[HSE06 ΔSCF] Al2O3 on cation-terminated In0.5Ga0.5As(001), Al atom (bonded to 3 O at 1.70 to 1.80 Å and 1 In at 2.79 Å; 1.9 Å from the defect's centre; 2.6 Å into the amorphous Al2O3 from the interface) at an O vacancy (charge 0; 0.8 Å into the amorphous Al2O3 from the interface) in a stack (remark: atoms' shifts narrowly missed their lab check; one small model of the interface; the alloy is an ordered stand-in; atoms move off their sites; the frozen core made Al's shifts 12% off in test molecules): defect-induced shift in the Al 2p binding energy of the same atom = -0.65 eV
[r2SCAN ΔSCF on r2SCAN+rVV10 geometries] clean (0001) surface of hexagonal La2O3, Si atom (bonded to 3 C and Cl) of intact adsorbed SiMe3Cl, coverage 0.83 per nm² (remark: not checked against measurements; at best metastable, as a reacted form is lower; a little less sure, as it converged slowly): Si 2p3/2 BE shift referenced to Si attached to 3 C and one Cl in chlorotrimethylsilane vapor = -0.49 eV, final-state contribution to the Si 2p3/2 core-level shift vs. Si bonded to 3 C and Cl in gas-phase SiMe3Cl = -1.03 eV